Within optB88-vdW//r²SCAN+rVV10, the reaction aniline → NHPh* + H* (by N-H scission, on the surface's metal atoms) on bare tetragonal W2N(001), of the β-Mo2N type (1.46 nm² cell) (remark: r2SCAN+rVV10 missed its lab check on barriers; its electronic state is in doubt; the slab has a lower form) is found to have an Ea from the adsorbed state of 0.97 eV and a transition-state energy relative to the separated reactants of -2.01 eV.
Within r²SCAN+rVV10, the reaction N-Hf(NEtMe)3* + N2H4 → N-Hf(NEtMe)2(NHNH2)* + HNEtMe (co-reactant's ligand exchange; following N-H* + Hf(NEtMe)4 → N-Hf(NEtMe)3* + HNEtMe; the grafted Hf is bonded to one NH and one NH2 of the surface) on β-Si3N4(0001), surface coverage 6.0 NH2 nm⁻² and 6.0 NH nm⁻² (in-plane supercell area 1.50 nm²) (remark: this method missed its lab check on barriers; a higher saddle may lie on the way) is found to have an activation barrier from the adsorbed state of 1.08 eV, a transition-state energy relative to the separated reactants of 0.23 eV and a reverse activation energy from the adsorbed products of 0.60 eV.
Within ωB97M-V//r²SCAN+rVV10, the reaction Ge-H* + BuSH → Ge-SBu* + H2 (BuSH = butanethiol) on Si0.5Ge0.5(100), with OH on each dimer's Si and H on its Ge, on alternate sides of the row (in-plane cell area 1.22 nm²) (remark: r2SCAN+rVV10 missed its lab check on barriers; one random arrangement of the alloy) is found to have an Ea from the adsorbed state of 1.87 eV and a transition-state energy relative to the separated reactants of 1.21 eV.
Within r²SCAN+rVV10, the etch step (*Ge)3GeH + HF(g) + NH3(g) → (*Ge)3GeF + H2(g) + NH3(g) (HF replacing H, with NH3 as the proton's relay) on Ge(111), with one H on each top Ge atom (1.25 nm² cell) (remark: this method missed its lab check on barriers) is found to have an energy barrier from the adsorbed reactants to the transition state of 1.22 eV, a transition-state energy relative to the separated reactants of 0.32 eV and a reverse activation energy relative to the adsorbed products of 0.97 eV.
The reaction Si-N + HBr → Si-Br + H-N of one molecule with one Si-N bond in amorphous hydrogenated silicon carbonitride (a-SiCN:H) containing 39 at.% hydrogen (Si36N22C28H54 model) (one representative scissile bond of 1.77 Å making angles of 118° and 122° at N, first shells: 3 N and 1 C around the attacked Si, 3 Si around the leaving N) was studied in r²SCAN+rVV10 (remark: barely checked against measurements; the glass is a bond-switching model; probably about 0.2 eV too low, to judge by coupled cluster on molecules; the highest of 2 saddles; the molecule is no longer intact at the start), where its activation energy relative to the molecule's lowest-energy state next to the bond equals 0.85 eV.
Within HSE06-D3(BJ)//r²SCAN+rVV10, the etch step (*O)3Si(CH3) + HF(g) + H2O(g) → (*O)2SiF(CH3) + *OH + H2O(g) (HF breaking the Si-O back bond, with H2O as the proton's relay) on α-cristobalite SiO2(101) surface with 4.9 single silanols/nm² (A_cell = 1.63 nm²) (remark: r2SCAN+rVV10 missed its lab check on barriers) is found to have an energy barrier from the adsorbed reactants to the transition state of 1.70 eV, a transition-state energy relative to the separated reactants of 0.37 eV and a reverse activation barrier measured from an intermediate state of 0.09 eV.
Within RPBE//r²SCAN+rVV10, the reaction C5H13O3Si* + H* → C5H14O3Si at a full inhibitor layer of trimethoxy(propyl)silane (bound by Si(nPr)(OMe)3 + H* → SiC5H13O2* + CH4O; 1.8 per nm²) on TiN(111) capped by 1 ML O in the next-layer N positions, with one in three O bearing H (in-plane cell area 1.62 nm²) (remark: r2SCAN+rVV10 missed its lab check on layers' densities and losses) is found to have a ΔE‡ of 1.74 eV, a reaction energy excluding product desorption of 1.59 eV, an overall reaction energy to the desorbed, non-interacting products of 0.79 eV and an energy required to desorb the gaseous product of -0.80 eV.
Within HSE06-D3(BJ)//r²SCAN+rVV10 with a ωB97M-V cluster correction, the reaction Si-H* + Hf(NEtMe)4 → Si-Hf(NEtMe)3* + HNEtMe (ligand exchange on a hydrogen-ended surface) on Si(111), with one H on each top Si atom (1.15 nm² cell) (remark: not checked against measurements; crowded by its periodic images) is found to have an activation barrier from the adsorbed state of 0.84 eV, a transition-state energy relative to the separated reactants of -0.02 eV and a reverse activation energy from the adsorbed products of 0.44 eV.
Within ωB97M-V//r²SCAN+rVV10, the reaction SiCl4(g) → SiCl3* + Cl* (dissociative adsorption) at two neighbouring atoms of a step's edge (bare C and bare C) on otherwise H-covered 4H-SiC(0001) with bilayer steps (2.62 nm² cell) (remark: r2SCAN+rVV10 missed its lab check on barriers; a spin crossing wasn't calculated) is found to have an activation barrier from the adsorbed state of 1.37 eV, a transition-state energy relative to the separated reactants of 0.92 eV, a reverse barrier height Eb,rev of 2.62 eV and an overall reaction barrier, maximum energy rise from any state to a subsequent state of 1.37 eV.
The reaction [C5H7O2]* + MoO2Br2 → Br* + [C5H7O2]MoO2Br* at a full inhibitor layer of acetylacetone (enol) (bound by Hacac → C5H7O2* + ½ H2; 3.3 per nm²) on clean Mo(110) (in-plane cell area 1.54 nm²) was studied in optB88-vdW//r²SCAN+rVV10 (remark: not checked against measurements; from a constrained structure, not a true saddle; the adsorbed precursor is ionized, so this holds only at about one per cell; the true top may be higher), where its Ea from the adsorbed state equals 1.29 eV.
Within r²SCAN+rVV10, the reaction O-H* + HfCl4 → O-HfCl3* + HCl (first ligand exchange) on hydroxylated rutile SnO2(110), with 4.7 terminal OH and 4.7 bridging OH per nm² (1.29 nm² cell) (remark: this method missed its lab check on barriers; a higher saddle may lie on the way; a more strongly bound state lies off this path; sensitive to the slab's thickness) is found to have an activation barrier from the adsorbed state of 0.73 eV and an overall energy barrier including desorption (largest rise from any state to a later one) of 0.99 eV.
The reaction Sn (second layer) + Si (top layer) → Sn (top layer) + Si (second layer) (direct exchange between the top two layers; the two bonded atoms swap places directly, with no adatom or vacancy to help) on strained Si(001)-2x1:H (−1.5% in-plane, negative for compression) (in-plane supercell area 2.29 nm²) was studied in rev-vdW-DF2//r²SCAN+rVV10 (remark: not checked against measurements), where its E_act equals 2.59 eV and its reverse barrier height Eb,rev equals 2.63 eV.
Within r²SCAN+rVV10, the reaction O-H* + Hf(OtBu)4 → O-Hf(OtBu)3* + tBuOH (Hf(OtBu)4 = tetrakis(tert-butoxo)hafnium) at a full inhibitor layer of aniline (bound by aniline + OH* → C6H6N* + H2O; 4.2 per nm²), less one molecule per cell, on amorphous HfO2 surface with an OH density of 6.7 nm⁻² (in-plane cell area 1.19 nm²) (remark: not checked against measurements; a surface atom is drawn up, over an unknown barrier; an unconfirmed saddle; crowded by its periodic images; one patch of a glass that a learned potential made) is found to have an Ea from the adsorbed state of 1.59 eV.
Within optB88-vdW//r²SCAN+rVV10, the reaction N-H* + Si3H8 → N-SiH2(SiH3)* + SiH4 on amorphous Si2N2O (1.7 NH2/nm², 3.4 OH/nm², 3.4 NH/nm²) (in-plane cell area 1.18 nm²) (remark: r2SCAN+rVV10 missed its lab check on barriers; its edge-sharing tetrahedra may be unusually reactive; one patch of a glass that a learned potential made; the slab has a lower form) is found to have an Ea from the adsorbed state of 1.68 eV and a transition-state energy relative to the separated reactants of 0.96 eV.
The reaction O-H* + InEt3 → O-InEt2* + C2H6 (first ligand exchange) on hydroxylated wurtzite ZnO(0001) surface with a bridging OH density of 5.6 nm⁻² (in-plane supercell area 1.08 nm²) was studied in RPBE//r²SCAN+rVV10 (remark: r2SCAN+rVV10 missed its lab check on barriers; the polar slab has an unscreened field), where its activation energy from an intermediate equals 1.01 eV, its transition-state energy relative to the separated reactants equals 0.52 eV and its reverse activation energy from the adsorbed products equals 1.21 eV.
The reaction Ti-O + H2O → Ti-OH + H-O of one molecule with one Ti-O bond in TiSi2O6 glass (at one typical 1.81 Å bond of the attacked TiO4 unit, leaving O attached to 1 Si and 1 Ti, its other bond at 155° to this one) was studied in PBE0-D3(BJ) on r²SCAN+rVV10 geometries (remark: barely checked against measurements; a learned potential made the glass; other bonds change too; probably about 0.2 eV too low, to judge by coupled cluster on molecules; the search is unsure in glasses with a metal; the attacked bond doesn't fully break), where its activation energy relative to the molecule's lowest-energy state next to the bond equals 0.76 eV.
Within RPBE//r²SCAN+rVV10, the reaction Ru(EtCp)2 → C14H17Ru* + H* (by C-H scission; Ru(EtCp)2 = bis(ethylcyclopentadienyl)ruthenium) on clean Ru(0001) (in-plane cell area 1.01 nm²) (remark: r2SCAN+rVV10 missed its lab check on barriers; a higher saddle may lie on the way; crowded by its periodic images; the adsorbed molecule has a nearly broken bond) is found to have an Ea from the adsorbed state of 0.57 eV.
Within rev-vdW-DF2//r²SCAN+rVV10, the reaction OMe* + H* → MeOH (ligand's removal by adsorbed hydrogen; following MeOH → OMe* + H*) on clean Ir(111) (in-plane supercell area 1.02 nm²) (remark: not checked against measurements) is found to have an Ea from the start of the path of 0.43 eV, a reverse activation energy from the adsorbed products of 0.73 eV and an overall energy barrier including desorption (largest rise from any state to a later one) of 0.65 eV.
The reaction O-H* + MoCp2H2 → O-MoH(C5H5)2* + H2 (MoCp2H2 = bis(cyclopentadienyl)dihydridomolybdenum) on hydroxylated m-ZrO2(-111) with 4.5 bridging OH/nm² (in-plane cell area 1.33 nm²) was studied in r²SCAN+rVV10 (remark: this method missed its lab check on barriers; includes a rearrangement of the surface), where its Ea from the adsorbed state equals 2.04 eV.
The reaction P (adatom) + Si (top layer) → P (top layer) + Si (adatom) (an adatom's exchange into the top layer) on clean Si(001)-2×1 at an in-plane strain of −1.5% (in-plane supercell area 2.29 nm²) was studied in rev-vdW-DF2//r²SCAN+rVV10 (remark: not checked against measurements), where its E_act equals 0.89 eV and its reverse barrier height Eb,rev equals 0.97 eV.
The reaction OctSH → SH* + C8H17* (OctSH = 1-octanethiol) on clean Cu(111) (in-plane cell area 1.48 nm²) was studied in optB88-vdW//r²SCAN+rVV10 (remark: r2SCAN+rVV10 missed its lab check on barriers), where its Ea from the adsorbed state equals 1.10 eV and its transition-state energy relative to the separated reactants equals -0.37 eV.
The reaction C6H17N2Si* + H2 → SiMe2(NMe2)2 + H* at a full inhibitor layer of bis(dimethylamino)dimethylsilane (bound by SiMe2(NMe2)2 → SiC6H17N2* + ½ H2; 0.7 per nm²) on clean Co(0001) (in-plane cell area 1.47 nm²) was studied in optB88-vdW//r²SCAN+rVV10 (remark: r2SCAN+rVV10 missed its lab check on layers' densities and losses; a higher saddle may lie on the way; includes a rearrangement of the surface), where its Ea from the adsorbed state equals 0.46 eV.
Within r²SCAN+rVV10, the reaction C2H5* → H* + C2H4(g) (β-hydride elimination; the group's β H atom goes to a surface As atom that is bonded to its site) at two bonded surface atoms (Al-C2H5 and bare As) on AlAs (110) surface, otherwise clean (in-plane supercell area 1.36 nm²) (remark: not checked against measurements) is found to have an E_act of 1.35 eV, a reverse activation energy from the adsorbed products of 0.41 eV and an overall energy barrier including desorption (largest rise from any state to a later one) of 1.78 eV.
Within rev-vdW-DF2//r²SCAN+rVV10, the reaction Mg(C5H5)2(g) → MgC5H5* + C5H5* (dissociative adsorption; MgC5H5 goes to the P atom and C5H5 to the Ga atom) at two bonded surface atoms (bare Ga and bare P) on clean GaP(110) (1.25 nm² cell) (remark: r2SCAN+rVV10 missed its lab check on barriers; the saddle covers only part of the step) is found to have an activation barrier from the adsorbed state of 1.11 eV, a transition-state energy relative to the separated reactants of 0.05 eV, a reverse barrier height Eb,rev of 0.61 eV and an overall reaction barrier, maximum energy rise from any state to a subsequent state of 1.11 eV.
The reaction O-H* + SiCl4 → O-SiCl3* + HCl (first ligand exchange) on hydroxylated α-Al2O3(0001), with 15.3 bridging OH per nm² (1.37 nm² cell) was studied in RPBE//r²SCAN+rVV10 (remark: r2SCAN+rVV10 missed its lab check on barriers), where its activation barrier from the adsorbed state equals 1.18 eV, its transition-state energy relative to the separated reactants equals 1.40 eV and its overall energy barrier including desorption (largest rise from any state to a later one) equals 1.40 eV.
Within optB88-vdW//r²SCAN+rVV10, the reaction C5H14NSi* + H2 → SiMe3(NMe2) + H* at a full inhibitor layer of (dimethylamino)trimethylsilane (bound by SiMe3(NMe2) → SiC5H14N* + ½ H2; 1.8 per nm²) on clean Pt(111) (in-plane cell area 1.67 nm²) (remark: r2SCAN+rVV10 missed its lab check on layers' densities and losses) is found to have an Ea from the adsorbed state of 0.44 eV, a transition-state energy relative to the separated reactants of 0.37 eV, a largest barrier from a minimum on the path itself of 0.77 eV, a reaction energy to the adsorbed products, relative to the separated reactants of -0.51 eV, a reaction energy from the separated reactants to the separated products of 0.66 eV and an energy required to desorb the gaseous product of 1.17 eV.
Within RPBE//r²SCAN+rVV10, the etch step *AuF + *F → AuF2(g) (the Au is an adatom, and takes F from the terrace) on Au(111) with 7.7 F per nm² on its terrace (1.16 nm² cell) (remark: not checked against measurements; the initial surface has a lower form) is found to have an E_act of 0.02 eV.